Simulation summary

V3Cr5 (space group #65), Mn_V defect (site 1 of 2), on 1 of 12 sublattice sites by r²SCAN → energy of substitution 0.27 eV
LaYBi2 (space group #166), Si_Bi defect, on 1 of 14 sublattice sites by SevenNet-l3i5 (machine-learned potential) → energy of substitution 0.57 eV
TaCoTe2 (space group P21/c), P substituting for Te (5-fold site), 1 in 16 by SevenNet-0 (machine-learned potential) (remark: doubtful: it includes the strain energy of another functional's geometry) → energy of substitution -0.79 eV
α-Ti3C2Si, Zr_Ti defect (3-fold site), on 1 of 24 sublattice sites by HSE (remark: doubtful: it includes the strain energy of another functional's geometry) → energy of substitution 0.44 eV
Heusler TiCo2Al, Mo_Co defect, on 1 of 16 sublattice sites by MACE-MPA-0 (machine-learned potential) → energy of substitution 1.71 eV
Zn3Se2Te (space group #156), Cl_Se defect (site 1 of 2), on 1 of 8 sublattice sites by HSE (remark: doubtful: it includes the strain energy of another functional's geometry) → energy of substitution 1.51 eV
SrAlNbO5 (space group #15), Ti_Nb defect, on 1 of 4 sublattice sites by r²SCAN → energy of substitution 1.86 eV
K3HfTa2O9 (space group P-3m1), Sb substituting for Ta, 1 in 6 by r²SCAN → energy of substitution 5.70 eV
Pd2AuSi4 (space group #166), Al_Si defect (7-fold site), on 1 of 28 sublattice sites by HSE → energy of substitution -0.83 eV
Ga7NP3As3 (space group #8), Si_P defect (site 2 of 3), on 1 of 9 sublattice sites by r²SCAN → energy of substitution 1.91 eV
CV2 (space group #164), Cd_V defect, on 1 of 18 sublattice sites by mBEEF (remark: doubtful: it includes the strain energy of another functional's geometry) → energy of substitution 3.90 eV
delafossite AgInO2 (space group #166), Se_In defect, on 1 of 7 sublattice sites by GGA-PBEsol → energy of substitution 3.88 eV
Zr3TaWC5 (space group #160), substitutional vanadium on the zirconium site (site 3 of 3), on 1 of 12 sublattice sites by r²SCAN (remark: doubtful: the result may have an error that comes from the set-up or the analysis) → energy of substitution 1.35 eV
Cr3Ga4 (space group #12), Sb_Cr defect (next to 5 Cr and 7 Ga), on 1 of 18 sublattice sites by GGA-PBEsol (remark: doubtful) → energy of substitution 1.98 eV
Rh2ZnSn4 (space group R-3m), Cu substituting for Zn, 1 in 4 by PET-OMat-S (machine-learned potential) → energy of substitution 0.37 eV
Y2AgCu4Ga3 (space group #21), Sn_Ga defect (4-fold site), on 1 of 9 sublattice sites by LDA (remark: doubtful: it includes the strain energy of another functional's geometry) → energy of substitution 0.01 eV
Cu2CdSnS2Se2 (space group #42), Cl_Se defect, on 1 of 8 sublattice sites by PET-OMat-S (machine-learned potential) → energy of substitution -0.25 eV
Ru4Al3B2 (space group #123), Ge_Al defect (next to 2 Al, 4 B and 8 Ru), on 1 of 12 sublattice sites by HSE → energy of substitution 2.40 eV
stannite Cu2CdSnSe4, Ta_Sn defect, on 1 of 4 sublattice sites by PET-OMat-S (machine-learned potential) → energy of substitution 0.03 eV
SrZnF5 (space group #15), Na_Sr defect, on 1 of 4 sublattice sites by HSE (remark: doubtful: it includes the strain energy of another functional's geometry) → energy of substitution 7.84 eV
ordered Ge0.875Si0.125 (space group #6), P_Ge defect (site 7 of 7), on 1 of 28 sublattice sites by r²SCAN → energy of substitution 0.54 eV
WB (space group #15), Cl_B defect, on 1 of 14 sublattice sites by r²SCAN → energy of substitution 7.00 eV
KLaO2 (space group P63/mmc), Au substituting for K, 1 in 8 by r2SCAN+D3(BJ)-ATM → energy of substitution 2.95 eV
LaPtAuAl5 (space group #44), Sr_La defect, on 1 of 4 sublattice sites by MACE-MPA-0 (machine-learned potential) → energy of substitution 0.67 eV